DFT results

Compound & Case & Theory & Remark & ¹¹⁵In C_Q [MHz] & Asymmetry parameter of the nuclear quadrupole interaction \\
\hline
amorphous phase of In-Ga-Zn-O with 10:1:1 cation stoichiometry & In atom (bonded to 5 O; 3.34 Å from the defect) at an O vacancy with one H 3.1 Å away (charge -1; as H on metal; the missing O was bonded to 4 In; the metals nearest to the vacant site are In at 1.7 Å, In at 1.9 Å, In at 2.2 Å, In at 3.1 Å and In at 3.7 Å) & r2SCAN & such values missed their lab check, which had only other elements; a learned potential made the glass; it may ionize in a larger cell; metals trap two of the electrons, and in HSE06 such forms are almost never as stable as charge +1 & -213 & 0.40 \\